clean TiN(100), N atom (bonded to 2 C and Hf, and to Ti of the surface; N-C 1.46 Å, N-Hf 2.10 Å, N-surface Ti 2.39 Å) of intact adsorbed Hf(NMe2)4, coverage 0.86 per nm² by r2SCAN on r2SCAN+rVV10 geometries (remark: the hole is probably overscreened in this small cell) -> Bader charge of N (with the core hole, counting its charge) -1.21 e, adsorbate's gain of Bader electrons with the core hole (which overstates the charge transfer) 0.61
CH3C(C)C(CH2)CH2* on Al-terminated RuAl(100) by optB88-vdW//rev-vdW-DF2 (remark: the same calculation in rev-vdW-DF2 missed its lab check) -> formation energy (against CH4(g) and H2(g)) 6.10 eV